tetragonal IrIn5 in I4/mcm, neutral boron at an interstitial site (B_i), 24-atom cell, Ir-rich growth conditions by LDA (remark: doubtful: it includes the strain energy of another functional's geometry) => E_form 1.74 eV